{"formula": "free-standing HfO2 slab (parent phase: polar orthorhombic Pca21, orientation: (101), cation layers: 12)", "case": "polar axis ∥ c, adsorbate-free", "xc": "one-shot HSE06 on r2SCAN+rVV10 orbitals and geometries", "remark": "this method missed its lab check; it may have no barrier to the lower form; only metastable; the k-mesh can miss a band edge", "ionisation energy (from the bulk band edge, polarization's positive face) [eV]": 5.44, "ionisation energy (from the bulk band edge, polarization's negative face) [eV]": 9.55}
{"formula": "Al(CH3)2Cl adsorbed on IrAl(110) exposing both Al and Ir atoms", "xc": "rev-vdW-DF2", "zero-point energy change on adsorption [eV]": 0.05, "net Bader charge on the adsorbate [e]": 0.33, "work function change on adsorption (one adsorbate per 1.02 nm²) [eV]": -0.15, "highest harmonic wavenumber of the adsorbate [cm-1]": 3015}